First-principles data

compound  case  theory  remark  maximum restoring force F_max on N [eV/Å]  upward displacement of the N atom at maximum force [Å]  polar angle of the outgoing velocity as the N comes free [degrees]  parallel kinetic energy E_∥ of N on clearing the surface [eV]  total kinetic energy of the slab atoms at the moment the N comes clear [eV]  largest displacement of any substrate atom when the nitrogen atom breaks free of the surface [Å]
GaN(0001), with H on three in four of the top Ga atoms  recoil ejection of N from the surface, kick along the outward normal to the N atom, which has 4 N-Ga bonds to the surface and lies 2.31 Å below the highest atom, 1.05 nm² cell at 0 K, one trajectory after a recoil of 11.93 eV  r²SCAN molecular dynamics  -  5.86  1.60  49  0.47  2.29  0.64
structurally reorganized variant of NH₂- and NH-bearing amorphous Si₃N₄  recoil ejection of N from the surface, N atom 2.80 Å below the topmost atom, with 3 N-Si bonds to the surface, 11.79 eV recoil along the outward surface normal, 1.16 nm² cell, 0 K, single trajectory  r²SCAN molecular dynamics  a learned potential made the glass  8.88  0.98  16  0.05  1.32  1.57